formula & space group & system & method & remark & result \\
\hline
ZrSi2-type hafnium disilicide & - & - & r²SCAN & not checked against measurements & open-sheet share of the Fermi surface area 80 %; S_e,closed/S_FS (area ratio, closed electron pockets to total Fermi surface) 20 % \\
indium gallium oxide (amorphous, 1 In per 5 Ga) & - & O atom (bonded to 1 In and 2 Ga; 3.43 Å from the defect) at an O vacancy (charge +2; the missing O was bonded to 1 In and 2 Ga; nearest metals Ga at 2.0 Å, In at 2.4 Å, Ga at 2.5 Å, Ga at 3.4 Å and Ga at 3.7 Å) & LAK on r2SCAN geometries & such values missed their lab check; a learned potential made the glass; the structure isn't a minimum in HSE06; includes a lasting rearrangement of the glass & ¹⁷O C_Q 4.02 MHz \\
germanium-I & - & substitutional molybdenum dopant, total magnetic moment 2 μB for q = 0 and 1 μB for q = -1 & DD-r2SCAN & the spin is unsure; one charge would lose its carrier to a band; such values missed their lab check & ΔE_rel at q = 0, initial geometry q = -1 0.07 eV; Huang–Rhys factor on the q = 0 potential energy surface, starting from the q = -1 structure 3.3; 1D effective phonon energy ħΩ, charge 0, 0/-1 CCD 20 meV; ΔE_rel at q = -1, initial geometry q = 0 0.07 eV; Huang–Rhys factor on the q = -1 potential energy surface, starting from the q = 0 structure 3.2; 1D effective phonon energy ħΩ, charge -1, 0/-1 CCD 21 meV \\
alpha-tin monoxide & #129 & ruthenium interstitial defect & DD-RSH-CAM & an unsure finite-size correction; a lower state may be missing; a charge may not be stable; this method missed its lab check on levels & zero-phonon transition energy for hole capture by the q = +1 defect 0.28 eV; reorganization energy for hole capture by the q = +1 defect 0.64 eV; mean energy of the phonons coupled to hole capture by a centre of charge +1 24 meV; ΔE_b (classical, nonradiative hole capture, q = +1) 0.05 eV \\
interstitial oxygen in amorphous indium gallium oxide (In:Ga = 1:1) & - & site whose q = 0 optimized structure is a peroxide, cation distances 2.00 Å (Ga) and 2.16 Å (In) for one O, 2.22, 2.34 and 2.53 Å (all In) for the other, n-type limit with E_F at the CBM, ½O2 reservoir & HISS & a learned potential made the glass; not checked against measurements, and a related check on crystals missed; a single hole may be bound too weakly; one site in one model & formation energy in charge state -1 0.06 eV \\
amorphous InGaZnO4 quenched at 270 K/ps & - & Ga atom (bonded to 4 O at 1.82 to 1.89 Å) (the highest in coupling of 3 such), defect-free, melt-quenched sample 6 & r²SCAN & such values missed their lab check; a learned potential made the glass & C_Q(⁷¹Ga) 31.4 MHz; η_Q 0.29 \\
CH3N adsorbed on Ir(111) & - & - & rev-vdW-DF2 & - & adsorbate net charge from Bader charge analysis -0.44 e; adsorption-induced work function change at a coverage of one adsorbate per 1.03 nm² -0.61 eV; maximum harmonic vibrational wavenumber of the adsorbate 3006 1/cm \\
bare CoSi2(111), ending in a Si-Co-Si trilayer & - & C atom (bonded to 2 H, C and Al, and to Co of the surface) of intact adsorbed AlEt3, coverage 0.91 per nm² & PBEsol ΔSCF on r2SCAN+rVV10 geometries & not checked against measurements; at best metastable, as a reacted form is lower & core-level C 1s binding-energy shift (relative to C bonded to 2 H, C and Al in gaseous AlEt3, after adding the adsorbate-free surface's work function) -0.16 eV \\
OH-covered monoclinic HfO2(-111) (2.3 terminal OH nm⁻², 2.3 bridging OH nm⁻²) & - & band of the skeletal bend at Hf bonded to seven O (mixed with the symmetric Hf-O stretch of OH bonded to two Hf; skeletal bend at Hf bonded to two Cl and four O; 2 modes per cell) at the reacting site after the step O-HfCl3* + H2O → O-HfCl2(OH)* + HCl (earlier: HfCl4 binds at O-H and loses Cl as HCl), cell area 1.3 nm² & r2SCAN+rVV10 & such values missed their lab check in r2SCAN+rVV10; the product may have lower forms; less sure, as it couples to atoms that were held & harmonic wavenumber of the lowest mode in the band 511 1/cm; ν̃_harm of the band's highest-wavenumber component 517 1/cm \\
second transition state in the aqueous cleavage of the Si-O bond of SiH3-OSiH3 (a cluster model of hydrogen silsesquioxane) by water & - & 3 further explicit waters, in pure water, associative path; at this point: Si-O breaks and 2 H transfers & B3LYP-D4/C-PCM & - & silicon–oxygen separation along the bond to the leaving group 1.905 angstrom; unsigned wavenumber of the imaginary mode 471 1/cm \\
gas-phase dissociative electron attachment e⁻ + SiH3(dmp) → SiH3 + dmp⁻ & - & dmp: 3-dimethylaminopropyl & ωB97M-V//ωB97X-D3(BJ) & not checked against measurements & thermochemical reaction threshold ΔE(0 K) 3.68 eV \\
SiI4 on a Si(100)-(2×1) slab whose dimer atoms each carry one Cl & - & associative (non-dissociative) adsorption at 0.85 nm⁻² & rev-vdW-DF2//r2SCAN+rVV10 & not checked against measurements & binding energy to the surface (negative if bound) -0.38 eV \\
Ni/Si-terminated NiSi(010) with one Ni atom 5.0 Å below the surface replaced by Si & - & b < a < c setting & RPBE on rescaled rev-vdW-DF2 geometries & the same calculation in rev-vdW-DF2 missed its lab check on pure metals & formation energy of substitutional Si on the Ni site, referenced to solid Si and ferromagnetic solid Ni 2.47 eV \\
clean AlN(10-10) & - & O atom (bonded to C, and to Al of the surface) of intact adsorbed acetic acid, surface coverage 1.08 nm⁻² & HSE06 ΔSCF on r2SCAN+rVV10 geometries & its lab check passed, but had no case like this; at best metastable, as a reacted form is lower & BE(O 1s) relative to E_vac of the surface prior to adsorption (single-line experimental calibration) 535.20 eV \\
Ge–Ge bond scission by HF2⁻ in water for the germanium model cluster Ge(OH)3–GeH3 & - & with 3 extra explicit water molecules and 1 M etchant, via an associative route & LC-ωPBE-D3(BJ)/SMD//B3LYP-D4 & this method missed its lab check; ωB97M-V's barriers for Ge and SiGe are far above those from measured etch rates & Gibbs free energy barrier at 25 °C (largest rise from the reactants or any preceding minimum) 156.8 kJ/mol; log10 of the pseudo-first-order Eyring rate constant per bond in s⁻¹ at 25 °C and 1 mol/L etchant -14.7 \\
monoclinic ZrO2, space group P21/c, with Ca on 3.12% and Ta on 6.25% of cation sites & - & zero external stress, random alloy modelled by one Zr29Ta2CaO64 SQS & r2SCAN+rVV10 & - & effective coordination number of Ta 6.7; average bond length of Ta 2.048 angstrom; effective coordination number of Zr 6.7; average bond length of Zr 2.140 angstrom; effective coordination number of Ca 6.8; average bond length of Ca 2.293 angstrom \\